Task: estimate the HSE06 result for near-interface C_O in an a-HfO₂/a-In₃GaZn₂O₈ stack (distance from interface 1 into the amorphous In₃GaZn₂O₈: 0.5 Å) (remark: one site in one model; one charge is only metastable; includes a wider rearrangement of the stack; this method missed its lab check).
Answer: thermodynamic charge-state transition energy (+2/+1) measured from the valence band top of amorphous In₃GaZn₂O₈ 3.53 eV